Calculated properties

Task: estimate the a mean-field microkinetic model on rev-vdW-DF2 (worse than guessing on published processes) result for [RhCl(CO)2]2 + N2H4 thermal ALD of Rh on an Rh(111) substrate (doses: 10 Pa for 2 s then 100 Pa for 10 s, with 5 s purges) (remark: this model missed its lab check; the model has no sink for the precursor's carbon, so any that stays limits growth; self-limited growth).
Answer: net areal density of Rh atoms added per cycle at 200 °C 1.5 atoms/nm²

Q: What does a mean-field microkinetic model on r2SCAN+rVV10//rev-vdW-DF2 (worse than guessing on published processes) give for thermal ALD of RhSi on Si-terminated MnP-type RhSi(011) (b < a < c) using CpRh(CO)2 followed by SiH3Cl (doses: 10 Pa for 2 s then 100 Pa for 10 s, with 5 s purges) (remark: this model missed its lab check; the model has no sink for the precursor's carbon, so any that stays limits growth; some by-products' volatility is assumed; self-limited growth, with solid C favoured)?
A: The net areal density of Rh atoms added per cycle at 400 °C is 3.7 atoms/nm² and the net areal density of Si atoms added per cycle at 400 °C is 4.9 atoms/nm².